First-principles data

When orthorhombic NaH2I3 (space group Cmc21, no. 36) is calculated with r²SCAN+rVV10, the first-neighbor distance r(H–I) is 1.64 Å and the first-neighbor distance r(Na–I) is 3.07 Å.